DFT results

r²SCAN+rVV10 predicts that potassium triniobate (KNb$_3$O$_8$) (space group Cmcm) has an energy of formation of -2.9 eV/atom.

r²SCAN, for the best-conducting or the mean polarisation predicts that DyNi4Cd (space group F-43m) (remark: above a zero of ε1 at 0.43 eV that is too damped to count) has an energy of the lowest plasmon for the best-conducting or the mean polarisation of 8.99 eV.

r2SCAN meta-GGA predicts that AlN$_{16}$ScZr$_{12}$ (space group P4/mmm) has a net moment of 0.0 μB/atom.

r²SCAN+rVV10 predicts that tin monoxide (SnO) (space group P2$_1$3) has a shear modulus of 22 GPa and a Young's modulus of 57 GPa.

r2SCAN meta-GGA predicts that Bi$_3$InO$_{16}$Ta$_4$ (space group P1) has a lattice thermal conductivity along a at 300 K by the Boltzmann equation in r2SCAN of 1.83 W/(m K), a lattice thermal conductivity along b at 300 K by the Boltzmann equation in r2SCAN of 1.87 W/(m K), a lattice thermal conductivity along c at 300 K by the Boltzmann equation in r2SCAN of 1.57 W/(m K), a free path beyond which half of the heat is carried at 300 K by the Boltzmann equation in r2SCAN of 12.5 nm, a mean lattice thermal conductivity with one isotope of each element at 300 K by the Boltzmann equation in r2SCAN of 1.75 W/(m K) and a share of the heat-carrying phonons' scattering that is by four-phonon collisions at 300 K by the Boltzmann equation in r2SCAN of 13.0 %.

r2SCAN meta-GGA gives DyMn$_2$O$_8$Sr$_3$ (space group Amm2) (remark: 4f moments left out; the magnetic order is undecided) a net moment of 0.5 μB/atom.

r²SCAN+rVV10 predicts that Be$_3$Se$_4$Zn (space group P$\bar{4}$m2) has a net moment of 0.0 μB/atom.

r2SCAN meta-GGA gives the (112) surface plane of Ba$_4$LaO$_4$ (space group I4/m) a surface energy of 0.3 J/m2.

r2SCAN meta-GGA gives IrTl$_2$Zn (space group P4$_2$/mnm) a bulk modulus of 93 GPa.

Boltzmann transport with scattering in proportion to the density of states (r²SCAN's bands fitted to HSE06's, with spin-orbit coupling) gives HfTeSe (space group P3m1) (temperature: 300, bands: hse06, doping: 20) a Seebeck coefficient with 10²⁰ electrons per cm³ at 300 K, with scattering in proportion to the density of states of -135 μV/K and a Seebeck coefficient with 10²⁰ holes per cm³ at 300 K, with scattering in proportion to the density of states of 36 μV/K.

DFT (PBEsol) gives the (10$\bar{1}$4) surface plane of Be$_4$Ge$_4$Hf$_3$Sc (space group P$\bar{3}$m1) a surface energy of 1.8 J/m2.

r2SCAN meta-GGA predicts that As$_3$NNb$_4$ (space group P6$_3$/mmc) has a bulk modulus of 184 GPa.

r2SCAN meta-GGA gives the (10$\bar{1}$1) surface plane of Co$_6$MgSi$_6$ (space group P6/mmm) (NSP calculation) a surface energy of 2.1 J/m2.

r2SCAN meta-GGA predicts that Co$_2$LiTa (space group Fm$\bar{3}$m) has a bulk modulus of 142 GPa.

Boltzmann equation in r²SCAN+rVV10 gives ZnBe2Te3 (space group Cmc21) (temperature: 300) a mean lattice thermal conductivity in r2SCAN with dispersion forces at 300 K of 18.6 W/(m K), a lattice thermal conductivity in its worst direction at 300 K by the Boltzmann equation in r2SCAN of 17.57 W/(m K), a ratio of the best direction's lattice thermal conductivity to the worst's at 300 K by the Boltzmann equation in r2SCAN of 1.12, a mean width of the phonons, as a share of their frequency, at 300 K by the Boltzmann equation in r2SCAN of 0.59 % and a share of the lattice thermal conductivity that is tunnelling between modes at 300 K by the Boltzmann equation in r2SCAN of 0.64 %.

r²SCAN+U predicts that La$_2$Mn$_2$O$_7$ (space group Fd$\bar{3}$m) has a density of 6.10 g/cm³ and an energy above competing phases of 80 meV/atom.

r²SCAN+rVV10 predicts that BeSi$_2$Y (space group Cmcm) has a volume of 16 Å³/atom.

r²SCAN+U gives chromium(II) fluoride (CrF$_2$) (space group P2$_1$/c) a shear modulus of 21 GPa and a Young's modulus of 58 GPa.

r²SCAN, for one domain at 0 K gives LiGaB2O5 (space group Ima2) a size of the longitudinal piezoelectric coefficient d along c of 1.8 pC/N.

r²SCAN+rVV10 predicts that AgCs$_2$NbTe$_4$ (space group C2) has a density of 5.19 g/cm³, an energy above competing phases of 7 meV/atom and a cohesive energy of 3.50 eV/atom.

r²SCAN+rVV10 gives the (20$\bar{2}$5) surface plane of CsKSb (space group R$\bar{3}$m) a surface energy of 0.3 J/m2.

r2SCAN meta-GGA gives AlCuMg$_2$Se$_4$ (space group I$\bar{4}$2m) a net moment of 0.0 μB/atom.

r2SCAN meta-GGA predicts that Sr2HfO4 (space group P42/ncm) has a bulk modulus of 129 GPa.

r²SCAN+rVV10 predicts that BaO$_7$SnV$_2$ (space group Pc) has a density of 4.54 g/cm³, an energy above competing phases of 82 meV/atom and a cohesive energy of 5.85 eV/atom.